Calculated properties

At the HISS level, the (100) surface plane of BaAlSiF (P4/nmm) (film thickness 8.4 Å) shows a theoretical energy band gap of 0.63 eV.